DFT results

Task: estimate the r²SCAN+rVV10 result for the reaction ZnEt* → Zn* + Et* (further dissociation; following ZnEt2 → ZnEt* + Et*; the grafted Zn is bonded to three Mo of the surface) on clean (110) surface of Mo (1.12 nm² surface cell).
Answer: Bader net atomic charge on the reacting Mo atom, transition state 0.20 e, Bader net atomic charge on the reacting Zn atom, transition state 0.03 e and Bader net atomic charge on the reacting C atom, transition state -0.38 e

Q: What does r²SCAN+rVV10 give for the reaction O-H* + MoO2Br2 → O-MoOBr2(OH)* on amorphous SiO$_{2}$ with 4.1 OH per 100 Å² of surface (1.45 nm² supercell) (remark: one patch of a glass that a learned potential made; the slab has a lower form)?
A: The Bader net atomic charge of the reacting Mo at the saddle point is 2.51 e.